Computed values

compound  symmetry  system  method  remark  result
Hg1 Se2 Zn1  P3m1  ordered, space group P3m1, 12% unlike pairs  PET-MAD-S 1.6 (machine-learned potential)  -  formation energy from the elements -0.5 eV atom⁻¹
Mo1 Se4 W1  P-6m2  (0001)-plane biaxial strain: +2.4%, cell clamped out of plane  PBE+D3(BJ)  without LO-TO splitting  highest phonon wavenumber at q = 0 (without LO–TO splitting) 341 cm-1